Computed values

Crystal	Case	Method	Remark	log10(k_reverse [s⁻¹]) at 125 °C, incl. ZPE	log10(k_reverse [s⁻¹]) at 400 °C, incl. ZPE
oxygen vacancy near the a-Al2O3/β-Ga2O3(-201) interface	0.7 Å into the amorphous Al2O3 from interface 2, total charge 0, reaction: the O vacancy + H2 → 2 H on its cations	r2SCAN + transition-state theory with a kT/h prefactor	one path at one site in one model; not checked against measurements	-8.5	0.5
near-interface N dangling bond back-bonded to two Si for Si2N2O on Si(001)	4.6 Å into the amorphous Si2N2O from interface 1, total charge 0, reaction: N• + H2 → N-H + H	LC-ωPBE + transition-state theory with a kT/h prefactor	one path at one site in one model; not checked against measurements	4.7	8.3
a Si dangling bond (backed by two Si and one O) near the interface of HfO2/SiO2 on Si(001)	0.5 Å into the Si from interface 4, the lower (001) face of Si against SiO2, total charge 0, reaction: among the atoms of Si-H + HF, a step that breaks Si-H, O-H and Hf-F and forms Si-F, Hf-H and H-H	r2SCAN + transition-state theory with a kT/h prefactor	one path at one site in one model; a more direct path may be much lower; not checked against measurements	-20.1	-6.4
interface between Si4O5N2 and Si(001)	Si dangling bond (backed by three Si, a centre of the Pb family) near the interface, 0.9 Å into the Si from interface 1, total charge +1, reaction: Si-H → bare Si + H in a nearby bond	r2SCAN + transition-state theory with a kT/h prefactor	one path at one site in one model; the products have a lower arrangement; the same calculation in HSE06 missed its lab check	8.3	10.4
unsaturated Si bond (backing atoms Ge, Ge, Si) in the vicinity of the boundary between HfO2/SiO2 and Si0.75Ge0.25(001) constrained to the Si in-plane lattice parameter	0.6 Å into the Si0.75Ge0.25 from interface 4, the lower (001) face of Si0.75Ge0.25 against SiO2, total charge 0, reaction: Si-H → bare Si + H on a nearby anion	RPBE + transition-state theory with a kT/h prefactor	one path at one site in one model; the products have a lower arrangement; the same calculation in HSE06 missed its lab check	8.6	10.6
•Ge≡O3 defect near the GeO2/Ge(001) interface	3.7 Å into the amorphous GeO2 from interface 2, total charge 0, reaction: Ge-H + H′2 → Ge-H′ + HH′	RPBE + transition-state theory with a kT/h prefactor	one path at one site in one model; the products have a lower arrangement; not checked against measurements	-21.8	-7.4
regular network O atom close to the interface of amorphous Al2O3 on amorphous In3GaZn2O8	2.3 Å into the amorphous In3GaZn2O8 from interface 1, total charge +1, reaction: O-H → H on another O, sought towards the channel's middle	HISS + transition-state theory with a kT/h prefactor	one path at one site in one model; an end point may not be fully relaxed; not checked against measurements	1.7	6.5
near-interface V_N, Si3N4 on the polar faces of GaN	6.0 Å into the GaN from interface 2, the N face, (000-1), of GaN against Si3N4, total charge +1, reaction: the N vacancy + H2 → 2 H on its cations	HSE06 + transition-state theory with a kT/h prefactor	one path at one site in one model; the H2 is bound to the site; not checked against measurements	-11.0	-1.0